DFT results

Crystal; Symmetry; System; Theory; Remark; Result
1,3-dimethylimidazol-2-ylidene adsorbed on Si(100)-(2×1), with one H on each dimer atom; -; molecularly adsorbed at 0.85 per nm²; r2SCAN+rVV10; not checked against measurements; energy of adsorption, negative when adsorption is favorable -0.42 eV
non-crystalline In–Ga–Zn oxide with [In]:[Ga]:[Zn] = 3:1:1; -; "O atom (bonded to 2 In and 2 Zn; 3.89 Å from the defect) at an O vacancy (charge +2; the missing O was bonded to 3 In; nearest metals In at 2.1 Å, In at 2.2 Å, In at 2.3 Å, In at 3.2 Å and In at 3.3 Å)"; DFT-r2SCAN; "such values missed their lab check; a learned potential made the glass"; "¹⁷O quadrupolar coupling constant C_Q 2.74 MHz; asymmetry parameter η of the electric field gradient tensor 0.29"
reaction Ni(acac)2* → Ni(acac)* + acac* on Ni/Si-terminated NiSi(111); -; acac: acetylacetonate; r2SCAN+rVV10//rev-vdW-DF2; "this method puts whole depositions too far uphill; an adsorbed state has a lower form, perhaps behind a barrier"; ΔE of reaction with adsorbates at infinite separation -2.80 eV
beta-Si3N4; P63/m, hexagonal; Au interstitial, total magnetization (μB): 0 for q = +1, 1 for q = 0; DFT-HSE06; -; "(+/0) donor level above the valence band 3.30 eV; (+/0) donor level below the conduction band 2.47 eV"
Ni(Me-amd)2 adsorbed on Si-terminated NiSi2(111); -; Me-amd: N,N'-dimethylacetamidinate; optB88-vdW//rev-vdW-DF2; the same calculation in rev-vdW-DF2 missed its lab check on binding energies; "adsorption free energy in the harmonic approximation at 200 °C and 10 Pa -2.36 eV; adsorption free energy in the harmonic approximation at 300 °C and 10 Pa -2.01 eV; adsorption free energy in the harmonic approximation at 400 °C and 10 Pa -1.66 eV"
RuYB2; Pnma, orthorhombic; after r2SCAN structural relaxation, unit cell with b < a < c; r2SCAN with spin–orbit coupling + Boltzmann transport with a constant mean free path; the same calculation in r2SCAN missed its lab check; "weak-field ordinary Hall coefficient at 295 K with the magnetic field along the a axis 3.26 ×10⁻¹⁰ m³/C; normal Hall coefficient at 295 K (low field along b, negative for n-type conduction) 6.82 ×10⁻¹⁰ m³/C; low-field ordinary R_H (295 K, H ∥ c) 3.00 ×10⁻¹⁰ m³/C; ordinary Hall coefficient R_0 in the weak-field limit at 295 K, averaged over directions (negative for electron-like carriers) 4.36 ×10⁻¹⁰ m³/C"
isolated Li⁰–V⁰ atom pair; -; lowest electronic state obtained, classical binary collision, repulsive part of the potential only, vanadium on lithium at rest, incident energy in the lab frame; scalar-relativistic r2SCAN; not checked against measurements; "stopping cross section due to elastic nuclear collisions at 834 eV 274 eV Å²; stopping cross section due to elastic nuclear collisions at 2502 eV 393 eV Å²; stopping cross section due to elastic nuclear collisions at 8340 eV 520 eV Å²; stopping cross section due to elastic nuclear collisions at 25021 eV 560 eV Å²"
bare Ru(0001); -; "reaction Ru(EtCp)(dmpd) → C14H19Ru* + H* (by C-H scission; Ru(EtCp)(dmpd) = (2,4-dimethylpentadienyl)(ethylcyclopentadienyl)ruthenium) at a full inhibitor layer of pyridine (bound by pyridine → pyridine*; 2.5 per nm²), less one molecule per cell,, 1.57 nm² cell"; optB88-vdW//r2SCAN+rVV10; "not checked against measurements; an unconfirmed saddle"; "apparent activation energy relative to the separated reactants -0.75 eV; E_a from the adsorbed state 0.38 eV; transition-state energy difference between the inhibited and uninhibited surfaces (inhibited − uninhibited, each at its best site) 0.29 eV"
the gas-phase ligand exchange TiF4 + AlH3 → TiHF3 + AlH2F; -; -; ωB97M-V//ωB97X-D3(BJ); not checked against measurements; enthalpy of the singlet transition state for step 2 of 2 relative to the separated reactants at 298 K -60.3 kJ/mol
polar orthorhombic (Pca21) HfO2 with Al on 12.5% of the cation sites and compensating vacancies on 3.12% of the O sites, with the dopants filling adjacent cation planes in turn, normal to the polar phase's c axis; -; stress-free, Hf28Al4O62 cell; DFT-r2SCAN; -; "average clamped static dielectric constant 22.2; low-frequency dielectric constant along [100], the long axis, at constant strain 18.8; static dielectric tensor component ε_22 at constant strain 24.4; static dielectric constant parallel to the polarization axis c at constant strain 23.4"
Ce-alloyed anatase TiO2 with 1 Ce on the Ti sublattice per 16 formula units; -; SG C2, stress = 0; r2SCAN+rVV10; not checked against measurements; "effective coordination number of Ce 5.9; maximum atomic displacement of Ce relative to its ideal position 0.01 Å; maximum atomic displacement of O relative to its ideal position 0.24 Å"
amorphous HfO2 film on amorphous In2O3; -; "Hf atom (bonded to 5 O at 1.90 to 2.14 Å; 5.7 Å into the amorphous HfO2 from the interface) in a stack"; PBEsol ΔSCF on HSE06 geometries; "atoms' shifts narrowly missed their lab check; one small model of the interface; the frozen core made Hf's shifts 21% too large in test molecules"; "Hf 4f chemical shift from the average binding energy in the bulk-like region of the amorphous HfO2 -0.23 eV; Hf 4f binding-energy shift in the initial-state approximation, referenced to the mean line inside the amorphous HfO2 layer -0.28 eV; final-state contribution to the Hf 4f core-level shift relative to the mean line inside the amorphous HfO2 0.05 eV"
wurtzite ZnO doped with 50% Be on the cation sites; -; fully relaxed Zn24Be24O48 supercell, one special quasi-random structure; r2SCAN+rVV10; -; "mean Z*_⊥(Zn), perpendicular to c 1.98 e; Z*_33(Zn), mean, with axis 3 along c 2.08 e; mean Z*_⊥(Be), perpendicular to c 1.92 e; Z*_33(Be), mean, with axis 3 along c 1.94 e; mean Z*_⊥(O), perpendicular to c -1.95 e; Z*_33(O), mean, with axis 3 along c -2.01 e"
a single Al adatom at a close-packed step of Mo(110); -; -; transition-state theory on r2SCAN+rVV10; "this method missed its lab check on barriers; the slab's magnetism may be an artefact"; "per-path rate constant for interlayer hopping down the step at 25 °C 4.4e-05 s⁻¹; per-path rate constant for interlayer hopping down the step at 100 °C 0.12 s⁻¹; per-path rate constant for interlayer hopping down the step at 250 °C 1000 s⁻¹; per-path rate constant for interlayer hopping down the step at 400 °C 150000 s⁻¹"
isolated Be⁰–Ca⁰ atom pair; -; lowest state found, referenced to the free atoms; scalar-relativistic PBE0; not checked against measurements; "interaction energy at a separation of 0.07 Å 10273.2 eV; interaction energy at a separation of 0.1 Å 6094.4 eV; interaction energy at a separation of 0.125 Å 4301.0 eV; interaction energy at a separation of 0.15 Å 3197.8 eV; interaction energy at a separation of 0.2 Å 1947.1 eV; interaction energy at a separation of 0.25 Å 1266.3 eV"
bare Cu(111); -; ordered monolayer of the thiol C18H38S (R-SH → RS* + ½ H2, R = octadecyl), 4.55 molecules per nm², 1 per cell; optB88-vdW on rev-vdW-DF2 geometries; "not checked against measurements; without the metal adatoms that real thiolates bind"; average reaction energy per adsorbate (uncoated surface and gas as reference, negative = favourable) -3.17 eV
polar Pca2₁ phase of HfO2 with 12.5 cat.% La and 12.5 cat.% Ta; -; mechanically free, single Hf24La4Ta4O64 SQS, monodomain, long axis as 1, polarization as 3, sign of P taken from the fluorite reference; DFT (LDA); not checked against measurements; "elastic constant C44 86 GPa; elastic constant C55 80 GPa; elastic constant C66 120 GPa"
SiHN(CH3)2 on the Si/Ti-terminated C54 TiSi2(131) surface (a < b < c setting); -; -; rev-vdW-DF2; this method missed its lab check; formation energy relative to CH4(g), NH3(g), SiH4(g) and H2(g) -0.44 eV
OH⁻-induced Si–H bond rupture in SiH(SiH3)2-H (a molecular model of silicon) in aqueous media; -; 4 additional explicit water molecules, 1 M etchant, associative mechanism; DLPNO-CCSD(T)/CBS//B3LYP-D4 plus ωB97M-V/SMD solvation; "this method missed its lab check; the change with temperature is unreliable"; log10 of the reaction rate per bond in 1/s from the Eyring equation at 80 °C with 1 M etchant -0.6
non-crystalline In–Ga–Zn oxide with [In]:[Ga]:[Zn] = 3:1:2; -; "O atom (bonded to 1 Ga and 2 Zn; to 1 In, 1 Ga and 2 Zn without the defect; 3.08 Å from the defect) at an O vacancy (charge 0; the missing O was bonded to 1 In, 1 Ga and 2 Zn; nearest metals In at 1.4 Å, Zn at 1.8 Å, Zn at 2.6 Å, Ga at 3.0 Å and Ga at 3.6 Å)"; HSE06 on r2SCAN geometries; "such values missed their lab check; a learned potential made the glass"; ¹⁷O quadrupolar coupling constant C_Q 4.72 MHz
non-crystalline In–Ga–Zn oxide with [In]:[Ga]:[Zn] = 2:1:2; -; "In atom (neighbours O at 2.14, 2.14, 2.15, 2.16 and 2.18 Å; nearest metal Zn at 2.93 Å; 4.56 Å from the defect) at an O vacancy (charge +1; the missing O was bonded to 2 In and 1 Zn; nearest metals In at 2.0 Å, In at 2.1 Å, Zn at 2.3 Å, Zn at 2.9 Å and Ga at 3.6 Å)"; LAK on r2SCAN geometries; "not checked against measurements; a learned potential made the glass; it may ionize in a larger cell; the isotropic part lacks core polarization; this form is never the stable one in HSE06"; "Fermi contact term for ¹¹⁵In 92.0 MHz; weakest principal hyperfine coupling to the indium-115 nucleus 91.0 MHz; middle eigenvalue of the In-115 hyperfine matrix (ordered by magnitude) 92.0 MHz; principal ¹¹⁵In hyperfine coupling constant of greatest magnitude 93.0 MHz"
3C-SiC; -; vacancy–O complex (v_Si–O_C), 3C polytype, charge 0, spin 1, about C3v symmetry, nucleus: C with 4 Si at 1.88 to 1.91 Å, 2.98 Å from the atom with the most spin, mean of 6 alike; DD-PBE0 on HSE06 geometries; -; "carbon-13 contact hyperfine coupling 6.35 MHz; b(¹³C) (where A∥ = a + 2b) 1.75 MHz; N↑ − N↓ in the atom's Voronoi cell 0.031 electrons"
the aqueous half-reaction [MoO3(OH)]⁻ + H2O + H⁺ + e⁻ ⇌ [MoO(OH)4]⁻; -; -; r2SCAN-D4/SMD//B3LYP-D4 with no outer waters; "the same calculation in ωB97M-V/SMD missed its lab check; the method's mean absolute error on like measurements is 0.26 V"; standard reduction potential vs. SHE -0.50 V
(Pb, F) co-doped rutile TiO2 with 1 Pb replacing Ti and 2 F replacing O in 8 formula units; -; energetically preferred among the configurations studied, free of stress, space group No. 44 (Imm2), a ≤ b (ideal rutile host axes); PBEsol on r2SCAN+rVV10 geometries; not checked against measurements; "average oxygen Born charge along a -2.76 e; average Born effective charge of O along the b axis -2.76 e; average dynamical effective charge of oxygen in the c direction -2.99 e; average fluorine Born charge along a -1.26 e; average Born effective charge of F along the b axis -1.26 e; average dynamical effective charge of fluorine in the c direction -2.28 e"
aluminum- and gadolinium-doped Pca2_1 ZrO2 with the two dopants on 3.12% and 3.12% of the cation sites respectively and 1.56% of the O sites vacant for charge compensation; -; fully relaxed Zr30AlGdO63 supercell, one special quasi-random structure; DFT-HSE06; -; "average clamped static dielectric constant 25.4; low-frequency dielectric constant along [100], the long axis, at constant strain 20.4; static dielectric tensor component ε_22 at constant strain 27.1; static dielectric constant parallel to the polarization axis c at constant strain 28.9"
bare (110) surface of rutile SnO2; -; reaction Sn* + 2 Ga(CH3)3(g) → [2 Ga in Sn's place, with 2 CH3 adsorbed]* + Sn(CH3)4(g) at a top Sn atom (originally bonded to 5 O), 1.29 nm² surface cell; ωB97M-V//r2SCAN+rVV10; "not checked against measurements; a state may be metastable; sensitive to the slab's thickness"; ΔE of the conversion reaction -4.16 eV
the aqueous cleavage of the Si-N bond of Si(NHSiH3)2(OH)-NHSiH3 (a cluster model of silicon nitride) by water (helped by H2SO4); -; 3 further explicit waters, etchant at 1 mol/L, its parts already together, associative path; r2SCAN-D4/SMD//B3LYP-D4; "this method missed its lab check; ωB97M-V's Si-N barriers are far below those from measured etch rates"; "Δ‡G at 25 °C (greatest increase from the reactants or any preceding local minimum) 37.1 kJ/mol; per-bond log10 TST rate (rate in s⁻¹) for 1 M preassociated etchant at T = 25 °C 6.3"
gaseous CCl3I; -; name: trichloroiodomethane; r2SCAN-D4//ωB97X-D3(BJ); this method's mean absolute error is over its lab check's limit; first vertical ionization energy 9.56 eV
As⁺ + Cl⁻ ion-pair channel in gas-phase electron–AsCl collisions; -; -; ωB97M-V//ωB97X-D3(BJ); "not checked against measurements; an atom's spin-orbit lowering may be too small"; 0 K thermochemical threshold energy 9.20 eV
bcc Mo(110) / D022 Al3Ti(112) junction; -; from bottom to top, 12:3 cell coincidence, strain no more than 0.8%, close-packed rows aligned; DFT-r2SCAN; an idealized interface; "interlayer spacing between the lower Mo and the upper Al3Ti 2.25 Å; shortest Mo-Al distance between the lower Mo and the upper Al3Ti 2.65 Å; shortest Mo-Ti distance between the lower Mo and the upper Al3Ti 2.66 Å"
bixbyite In2O3; -; Cu-on-In substitution, most favourable atomic arrangement for each defect charge; DD-r2SCAN; "the supercell may bias an open shell's anisotropy; not checked against measurements"; "lowest eigenvalue of the elastic dipole tensor in charge state 0 (positive for lattice expansion) -10.9 eV; median of the three elastic dipole tensor eigenvalues for the defect with charge 0 (positive when the crystal tends to expand) -10.9 eV; largest principal value of the elastic dipole tensor in charge state 0 (positive for lattice expansion) -8.8 eV"
an extra Ti atom in amorphous TaC; -; relaxed from the largest voids, mean over sites; DFT-r2SCAN; "this method missed its lab check; a learned potential made the glass; the glass settled further at some sites; other atoms move most in some hops; single hops understate the barrier to diffusion"; "lowest hopping barrier (single jump) 2.29 eV; saddle-point energy of the lowest-barrier hop relative to bulk Ti 0.14 eV"